Calculated properties

Task: estimate the DFT (PBEsol) result for cubic Mo1 Nb1 Ta2 in Fm3̄m (on the lattice of NbW2Mo).
Answer: electron-phonon coupling strength λ 0.592 and electronic mean free path ℓ at 300 K 6.804 nm

Task: estimate the DFT (PBEsol) result for monoclinic Cd3 Se4 Zn1 in Cm.
Answer: ΘD (elastic) 196.3 K

Q: What does BEEF-vdW give for hexagonal Ag1 Cu1 in P6̄m2?
A: The volume is 15.7 A^3/atom.

Task: estimate the DFT (LDA) result for Lu3Zr2N4 in P-3m1 (remark: doubtful: it includes the strain energy of another functional's geometry).
Answer: enthalpy of formation -1.92 eV atom⁻¹